DFT results

* Pb2SnZn2Se5 in No. 107: PET-OMat-S (machine-learned potential) lowest optical-branch frequency at the BZ center (negative for an imaginary mode) -113.0 cm⁻¹